{"formula": "NaSr₂CrF₈", "sg": "No. 14", "xc": "r²SCAN+U", "mean spins with what they induce (Cr) [μB]": 3}
{"formula": "LuNi₂O₄", "sg": "No. 227", "xc": "DFT (r2SCAN)", "mean spins with what they induce (Ni) [μB]": 1.49}
{"formula": "BiMoO₄", "sg": "No. 30", "xc": "r²SCAN+U", "mean spins with what they induce (Mo) [μB]": 1}
{"formula": "CsRbCo₂Cl₈", "sg": "No. 2", "xc": "r²SCAN+U+rVV10", "mean spins with what they induce (Co) [μB]": 4}
{"formula": "Sr₂GaMoO₆", "sg": "No. 14", "xc": "r²SCAN+U", "mean spins with what they induce (Mo) [μB]": 1}
{"formula": "ScFeP", "sg": "No. 189", "xc": "DFT (r2SCAN)", "mean spins with what they induce (Fe) [μB]": 1.39}
{"formula": "PtRuO₄", "sg": "No. 65", "xc": "DFT (r2SCAN)", "mean spins with what they induce (Ru) [μB]": 1.63}
{"formula": "Zr₆FeP₂", "sg": "No. 189", "xc": "DFT (r2SCAN)", "mean spins with what they induce (Fe) [μB]": 1.73}
{"formula": "CaFe4Si6", "sg": "I-42m", "xc": "DFT (r2SCAN)", "mean spins with what they induce (Fe) [μB]": 0.61}
{"formula": "Rb₂MnSe₂S", "sg": "No. 2", "xc": "DFT (r2SCAN)", "remark": "With all its spins parallel, the crystal lies 31 meV per spin above this order in r2SCAN+rVV10, which is far less than in the model. So its spins don't follow the model, and none of these values can be relied on", "mean spins with what they induce (Mn) [μB]": 2.63}
{"formula": "Fr₂NaGdI₆", "sg": "No. 225", "xc": "r²SCAN+rVV10", "mean spins with what they induce (Gd) [μB]": 7}
{"formula": "Tl₃CdNi₂F₉", "sg": "No. 164", "xc": "r²SCAN+U", "mean spins with what they induce (Ni) [μB]": 2}
{"formula": "Tl₂AgMnBr₅", "sg": "No. 36", "xc": "r²SCAN+U+rVV10", "mean spins with what they induce (Mn) [μB]": 5}
{"formula": "FeAgAl2", "sg": "P4/mmm", "xc": "DFT (r2SCAN)", "remark": "With all its spins parallel, the crystal lies 92 meV per spin above this order in r2SCAN, which is far less than in the model. So its spins don't follow the model, and none of these values can be relied on", "mean spins with what they induce (Fe) [μB]": 1.24}
{"formula": "Ca2MnPaO6", "sg": "P21/c", "xc": "r²SCAN+U", "mean spins with what they induce (Mn) [μB]": 4}
{"formula": "CsInNbCl₆", "sg": "No. 15", "xc": "r²SCAN+rVV10", "mean spins with what they induce (Nb) [μB]": 1}
{"formula": "MoCr₂Ir₅", "sg": "No. 42", "xc": "DFT (r2SCAN)", "mean spins with what they induce (Cr) [μB]": 1.96}
{"formula": "Sc2Co3Si", "sg": "P63/mmc", "xc": "DFT (r2SCAN)", "remark": "With all its spins parallel, the crystal lies 6.2 meV per spin above this order in r2SCAN, which is far more than in the model. So its spins don't follow the model, and none of these values can be relied on", "mean spins with what they induce (Co) [μB]": 1.01}
{"formula": "Na4NiF6", "sg": "R-3c", "xc": "r²SCAN+U", "mean spins with what they induce (Ni) [μB]": 2}
{"formula": "CuMg(SO4)2", "sg": "P21/c", "xc": "r²SCAN+U", "mean spins with what they induce (Cu) [μB]": 1}
{"formula": "CoNi₂Zn₄", "sg": "No. 139", "xc": "DFT (r2SCAN)", "remark": "With all its spins parallel, the crystal lies 22 meV per spin above this order in r2SCAN, which is far less than in the model. So its spins don't follow the model, and none of these values can be relied on", "mean spins with what they induce (Co) [μB]": 0.57}
{"formula": "Eu₂H₃Cl", "sg": "No. 164", "xc": "r²SCAN+U", "mean spins with what they induce (Eu) [μB]": 6.99}
{"formula": "Cs₂KMnCl₆", "sg": "No. 139", "xc": "r²SCAN+U+rVV10", "mean spins with what they induce (Mn) [μB]": 4}
{"formula": "CaCrMnC₂", "sg": "No. 119", "xc": "DFT (r2SCAN)", "mean spins with what they induce (Cr) [μB]": 1.46, "mean spins with what they induce (Mn) [μB]": 2.33}
{"formula": "Tc₂O₂F₃", "sg": "No. 15", "xc": "DFT (r2SCAN)", "mean spins with what they induce (Tc) [μB]": 1.3}
{"formula": "MnBrF", "sg": "No. 11", "xc": "r²SCAN+U+rVV10", "mean spins with what they induce (Mn) [μB]": 5}
{"formula": "V₅CrMn₄", "sg": "No. 123", "xc": "DFT (r2SCAN)", "remark": "may be wrong, to judge by measurements", "mean spins with what they induce (Cr) [μB]": 1.89}
{"formula": "Sr₂NbO₄", "sg": "No. 139", "xc": "DFT (r2SCAN)", "mean spins with what they induce (Nb) [μB]": 0.65}
{"formula": "AlCrSe₃", "sg": "No. 62", "xc": "DFT (r2SCAN)", "mean spins with what they induce (Cr) [μB]": 3}
{"formula": "Na₅MnZr₂F₁₅", "sg": "No. 63", "xc": "r²SCAN+U", "mean spins with what they induce (Mn) [μB]": 5}
{"formula": "FrZnCrF₆", "sg": "No. 74", "xc": "r²SCAN+U", "mean spins with what they induce (Cr) [μB]": 3}
{"formula": "Li₂CoO₃", "sg": "No. 12", "xc": "r²SCAN+U", "mean spins with what they induce (Co) [μB]": 1}